Calculations on a single Ti adatom on C49 TiSi2(001) with mixed Si/Ti termination (unreconstructed) with RPBE (remark: the same calculation in r2SCAN missed its lab check on pure metals' adatoms; its lowest form is Ti on Si's site plus Si adatom; uses lower magnetic states in which it wasn't relaxed; this ideal face wouldn't be stable in equilibrium) yield a migration barrier (along [100]) of 1.20 eV, an activation energy of diffusion, formation plus migration (along [100], stoichiometric crystal at 300 °C) of 2.67 eV and a saddle-point energy relative to the unreconstructed defect (along [100]) of 0.68 eV.